DFT results

Formula, Space group, Functional, Remark, Result
trigonal NaLiMoCl6, No. 163, r²SCAN+U, -, depth of the other spin channel's band edge below the valence band maximum 0.75 eV; fully spin-polarised energy range at the bottom of the conduction band 1.32 eV
tetragonal MgFeRh4Ga2, No. 123, r²SCAN, -, avg. Bader charge (Mg) 1.61 e; avg. Bader charge (Fe) 0.76 e; avg. Bader charge (Rh) -0.84 e; avg. Bader charge (Ga) 0.50 e
Cs3Fe2Br8, C2/m, HSE06, -, computed minimum direct band gap 0.78 eV
tetragonal NbAg2Zn3, No. 123, r²SCAN, "metallic, and in good metals electrons carry most of the heat", Pugh ratio (K/G) 2.83; longitudinal elastic wave velocity (vl) 4.45 km s⁻¹; transverse elastic wave velocity vt 2.18 km s⁻¹; average sound speed v_avg 2.45 km s⁻¹; TD 292 K; amorphous limit of the lattice thermal conductivity 0.78 W m⁻¹ K⁻¹
KCaBr2Cl, Cmcm, r²SCAN+rVV10, -, energy separation ΔE to the next valence band 0.08 eV
Na3TiF7, Cm, HSE06, -, computed Eg 6.20 eV
rhombohedral AuRhF6, No. 148, r²SCAN shifted to the HSE06 gap, -, "computed absorption threshold measured from the band-gap energy 0.00 eV; threshold energy for direct absorption of 10 per micrometer 1.51 eV; linear absorption coefficient (direct transitions, 589 nm) 66 per μm; ideal PCE at 0.5 μm absorber thickness (direct transitions only) 30.1 %"
cubic Ni20Zn3B6, No. 225, r²SCAN, -, L* (CIELAB colour) 81; a* (CIELAB colour) 0.00; b* 13; metric chroma C*ab 13